crystal, space group, case, theory, share of the heat-carrying phonons' scattering that is by four-phonon collisions at 300 K by the Boltzmann equation in r2SCAN+U [%], free path beyond which half of the heat is carried at 300 K by the Boltzmann equation in r2SCAN+U [nm], rise in the lattice thermal conductivity in r2SCAN+U at 300 K with one isotope of each element [%]
orthorhombic CuPtO2, No. 53, temperature: 300, r²SCAN+U, 13.7, 200.6, 2.2